DFT results

| Formula | Symmetry | Functional | m*/m_band (Gutzwiller approximation) | γ per f.u. (Gutzwiller) [mJ/(mol K²)] | Single-component local moment m_rms of the most magnetic site within the Gutzwiller approximation (GA) [μB] |
|---|---|---|---|---|---|
| Ti₄Tc | I4/m | PBEsol+Gutzwiller | 1.08 | 17.4 | 1.59 |